DFT results

compound	symmetry	theory	remark	heat of formation [eV per atom]	expt.
K2Mn2Si2O7	P-31m	PBE+U	-	-2.6	-
Ni7Ru	Im-3m	PBEsol	-	0.2	-
NbAlO$_{4}$	P$\bar{4}$m2, No. 115	PBEsol	doubtful: it includes the strain energy of another functional's geometry	-2.7	-
cubic BN	-	LDA	-	-1.6	formation enthalpy = -266.1 kJ/mol (cubic (c-BN), 298 K)
Nb2ZrCN2	I4/mmm	RPBE	doubtful: it includes the strain energy of another functional's geometry	-0.9	-
Mo4SSeTe6	P3m1	LDA	doubtful: it includes the strain energy of another functional's geometry	-0.4	-
ScGa$_{3}$B$_{2}$N$_{6}$	P3m1, No. 156	vdW-DF-C09	doubtful: it includes the strain energy of another functional's geometry	-0.4	-
AuNa$_{3}$Br$_{4}$	I4/mmm, No. 139	PET-OMAD-S (machine-learned potential)	-	-1.2	-
TiAl$_{2}$BaO$_{6}$	R32, No. 155	PBE	doubtful: it includes the strain energy of another functional's geometry	-2.8	-
ordered PbSe$_{0.25}$Te$_{0.75}$	C2/m, No. 12	r2SCAN	-	-0.5	-
Cd$_{3}$HgS$_{3}$Se	P3m1, No. 156	PBEsol	-	-0.5	-
Bi$_{2}$CuAg$_{5}$	Pmm2, No. 25	r2SCAN	doubtful: it includes the strain energy of another functional's geometry	0.1	-